Calculated properties

formula	symmetry	method	result
Nb2WCr	P4/mmm	r2SCAN meta-GGA	states at the Fermi level per eV per atom of its element (Nb 4d) 0.49; states at the Fermi level per eV per atom of its element (W 5d) 0.43; states at the Fermi level per eV per atom of its element (Cr 3d) 1.07
Y4SiAsTe2	P2/m	r2SCAN+rVV10	states at the Fermi level per eV per atom of its element (Y 4d) 0.44; states at the Fermi level per eV per atom of its element (Si 3p) 0.085; states at the Fermi level per eV per atom of its element (As 4s) 0.002; states at the Fermi level per eV per atom of its element (As 4p) 0.050; states at the Fermi level per eV per atom of its element (Te 5s) 0.002; states at the Fermi level per eV per atom of its element (Te 5p) 0.064
Mn3CoAs2	P-4m2	r2SCAN meta-GGA	states at the Fermi level per eV per atom of its element (Mn 3d) 0.22; states at the Fermi level per eV per atom of its element (Co 3d) 0.75; states at the Fermi level per eV per atom of its element (As 4s) 0.008; states at the Fermi level per eV per atom of its element (As 4p) 0.079
Sc6CS3	P21/c	r2SCAN meta-GGA	states at the Fermi level per eV per atom of its element (Sc 3d) 0.96; states at the Fermi level per eV per atom of its element (C 2p) 0.13; states at the Fermi level per eV per atom of its element (S 3p) 0.061
ScCoRh2B	P4/mmm	r2SCAN meta-GGA	states at the Fermi level per eV per atom of its element (Sc 3d) 0.036; states at the Fermi level per eV per atom of its element (Co 3d) 0.58; states at the Fermi level per eV per atom of its element (Rh 4d) 0.34; states at the Fermi level per eV per atom of its element (B 2p) 0.034
W2Mo	C2/m	r2SCAN meta-GGA	states at the Fermi level per eV per atom of its element (W 5d) 0.33; states at the Fermi level per eV per atom of its element (Mo 4d) 0.40
Cs2AgMnSe4	Fddd	r2SCAN+rVV10	states at the Fermi level per eV per atom of its element (Ag 4d) 0.041; states at the Fermi level per eV per atom of its element (Mn 3d) 0.12; states at the Fermi level per eV per atom of its element (Se 4p) 0.13
CaMn4In8	I4/mmm	r2SCAN meta-GGA	states at the Fermi level per eV per atom of its element (Ca 3d) 0.27; states at the Fermi level per eV per atom of its element (Mn 3d) 0.53; states at the Fermi level per eV per atom of its element (In 5s) 0.071; states at the Fermi level per eV per atom of its element (In 5p) 0.26